Computed values

| formula | system | theory | remark | result |
|---|---|---|---|---|
| (0001̄) surface of GaN, hydrogen-terminated away from the reaction site | reaction CH3* + H* → CH4(g) (recombinative desorption) at two neighbouring top atoms (N-CH3 and N-H), H on three top atoms in four, 1.05 nm² cell | r²SCAN+rVV10 | the saddle covers only part of the step | C-H distance at the transition state (a bond that the reaction forms) 1.30 Å; N-C distance at the transition state (a bond that the reaction breaks) 4.14 Å; N-H distance at the transition state (a bond that the reaction breaks) 1.29 Å; lower bound on the transition state's imaginary frequency 1454 cm-1 |
| H-covered diamond(111) | reaction CH3(g) + H* → CH4(g) (abstraction by a radical) at a surface C atom, 0.88 nm² cell | r²SCAN+rVV10 | - | C-H distance at the transition state (a bond that the reaction forms) 1.44 Å; C-H distance at the transition state (a bond that the reaction breaks) 1.30 Å; lower bound on the transition state's imaginary frequency 1417 cm-1 |
| bare Ir(111) slab | reaction Ru(tmm)(CO)3 → C7H5O3Ru* + H* (by C-H scission; Ru(tmm)(CO)3 = tricarbonyl(trimethylenemethane)ruthenium), 1.02 nm² cell | r²SCAN+rVV10 | - | C-H distance at the transition state (a bond that the reaction breaks) 1.41 Å; lower bound on the transition state's imaginary frequency 585 cm-1; zero-point correction to the transition-state energy (relative to the separated reactants) -0.19 eV |
| otherwise clean Al₀.₅Ga₀.₅As(110) surface | reaction CH3* + H* → CH4(g) (recombinative desorption) at two bonded surface atoms (Ga-CH3 and As-H), 1.36 nm² cell | r²SCAN+rVV10 | one random arrangement of the alloy | C-H distance at the transition state (a bond that the reaction forms) 1.58 Å; Ga-C distance at the transition state (a bond that the reaction breaks) 2.13 Å; As-H distance at the transition state (a bond that the reaction breaks) 1.82 Å; lower bound on the transition state's imaginary frequency 1128 cm-1 |
| bare Cu(111) slab | reaction phenol → C6H5O* + H* (by C-H scission), 0.88 nm² cell | r²SCAN+rVV10 | - | C-H distance at the transition state (a bond that the reaction breaks) 1.66 Å; lower bound on the transition state's imaginary frequency 966 cm-1 |
| bare Co(0001) slab | reaction HfCp(NMe2)3 → C11H22HfN3* + H* (by C-H scission; HfCp(NMe2)3 = (cyclopentadienyl)tris(dimethylamido)hafnium), 0.84 nm² cell | r²SCAN+rVV10 | crowded by its periodic images | C-H distance at the transition state (a bond that the reaction breaks) 1.58 Å; lower bound on the transition state's imaginary frequency 872 cm-1; zero-point correction to the transition-state energy (relative to the separated reactants) -0.22 eV |
| bare W(110) slab | reaction Hf(NEtMe)4 → C12H31HfN4* + H* (by C-H scission; Hf(NEtMe)4 = tetrakis(ethylmethylamido)hafnium), 1.13 nm² cell | r²SCAN+rVV10 | crowded by its periodic images | C-H distance at the transition state (a bond that the reaction breaks) 1.49 Å; lower bound on the transition state's imaginary frequency 1136 cm-1; zero-point correction to the transition-state energy (relative to the separated reactants) -0.14 eV |
| pristine C54-TiSi₂(001) | reaction SiMe2(NMe2)2 → C6H17N2Si* + H* (by C-H scission; SiMe2(NMe2)2 = bis(dimethylamino)dimethylsilane), 1.57 nm² cell | r²SCAN+rVV10 | the slab has a lower form | C-H distance at the transition state (a bond that the reaction breaks) 1.58 Å; lower bound on the transition state's imaginary frequency 1066 cm-1 |
| bare Pt(111) slab | reaction RuCp2 → C10H9Ru* + H* (by C-H scission; RuCp2 = bis(cyclopentadienyl)ruthenium), 1.07 nm² cell | r²SCAN+rVV10 | its electronic state is in doubt | C-H distance at the transition state (a bond that the reaction breaks) 1.55 Å; lower bound on the transition state's imaginary frequency 801 cm-1 |
| H-covered In₀.₅Ga₀.₅P(001), 2×2 reconstructed | reaction Zn(CH3)2(g) + H* → ZnCH3* + CH4(g) (exchange with a surface group; the molecule's C atom bonds to the surface group's H atom, and the rest of the molecule stays on the surface) at a surface P atom, one H on each dimer, 1.28 nm² cell | r²SCAN+rVV10 | one random arrangement of the alloy | C-H distance at the transition state (a bond that the reaction forms) 1.53 Å; Zn-C distance at the transition state (a bond that the reaction breaks) 2.08 Å; P-H distance at the transition state (a bond that the reaction breaks) 1.72 Å; lower bound on the transition state's imaginary frequency 1103 cm-1 |
| bare Mo(110) slab | reaction HfCp(NMe2)3 → C11H22HfN3* + H* (by C-H scission; HfCp(NMe2)3 = (cyclopentadienyl)tris(dimethylamido)hafnium), 1.12 nm² cell | r²SCAN+rVV10 | crowded by its periodic images | C-H distance at the transition state (a bond that the reaction breaks) 1.49 Å; lower bound on the transition state's imaginary frequency 1130 cm-1; zero-point correction to the transition-state energy (relative to the separated reactants) -0.14 eV |
| bare TiN(100) surface | reaction AlMe2(OiPr) → C5H12AlO* + H* (by C-H scission, on the surface's metal atoms; AlMe2(OiPr) = isopropoxodimethylaluminium), 1.16 nm² cell | r²SCAN+rVV10 | - | C-H distance at the transition state (a bond that the reaction breaks) 1.80 Å; lower bound on the transition state's imaginary frequency 891 cm-1; zero-point correction to the transition-state energy (relative to the separated reactants) -0.11 eV |
| bare tetragonal W2N(001), of the β-Mo2N type | reaction SiMe3(NMe2) → C5H14NSi* + H* (by C-H scission, on the surface's metal atoms; SiMe3(NMe2) = (dimethylamino)trimethylsilane), 1.46 nm² cell | r²SCAN+rVV10 | a structure isn't fully relaxed; the slab has a lower form | C-H distance at the transition state (a bond that the reaction breaks) 1.41 Å; lower bound on the transition state's imaginary frequency 1075 cm-1; zero-point correction to the transition-state energy (relative to the separated reactants) -0.11 eV |
| bare Ru(0001) | reaction benzotriazole → C6H4N3* + H* (by C-H scission), 1.01 nm² cell | r²SCAN+rVV10 | - | C-H distance at the transition state (a bond that the reaction breaks) 1.55 Å; lower bound on the transition state's imaginary frequency 885 cm-1 |
| otherwise hydrogen-terminated Si(001) 2x1 surface | reaction SiH2CH3* → SiH* + CH4(g) (elimination from an adsorbed fragment; the group's CH3 leaves with one of its own H atoms) at the two atoms of one dimer (Ge-SiH2CH3 and Ge-H), 2.36 nm² cell | r²SCAN+rVV10 | - | C-H distance at the transition state (a bond that the reaction forms) 1.52 Å; Si-C distance at the transition state (a bond that the reaction breaks) 2.26 Å; Si-H distance at the transition state (a bond that the reaction breaks) 1.52 Å; lower bound on the transition state's imaginary frequency 1177 cm-1 |
| H-covered InP(001), 2×2 reconstructed | reaction Zn(CH3)2(g) + H* → ZnCH3* + CH4(g) (exchange with a surface group; the molecule's C atom bonds to the surface group's H atom, and the rest of the molecule stays on the surface) at a surface P atom, one H on each dimer, 1.39 nm² cell | r²SCAN+rVV10 | - | C-H distance at the transition state (a bond that the reaction forms) 1.52 Å; Zn-C distance at the transition state (a bond that the reaction breaks) 2.10 Å; P-H distance at the transition state (a bond that the reaction breaks) 1.72 Å; lower bound on the transition state's imaginary frequency 1133 cm-1 |